DFT results

Within HSE06-D3(BJ)//r2SCAN+rVV10 with a CCSD(T) cluster correction, the etch step (*O)3SiH + HF(g) → (*O)2SiHF + *OH (HF breaking the Si-O back bond) on α-cristobalite SiO2(101) with 4.9 Si-H per nm² (1.63 nm² slab model) (remark: not checked against measurements) is found to have an E_ads = E(surface + reactant) − E(surface) − E(reactant) of -0.26 eV and an energy of reaction (infinitely separated reactants to product) of 0.14 eV. The etch step (*Si)3Si• + Cl2(g) → (*Si)3SiCl + Cl(g) (the dangling bond taking Cl from Cl2) on H-terminated Si(111) (one H per surface Si atom) (1.15 nm² slab model) was studied in r2SCAN+rVV10 (remark: not checked against measurements; without the halogen atom's spin-orbit coupling), where its E_ads = E(surface + reactant) − E(surface) − E(reactant) equals -0.26 eV.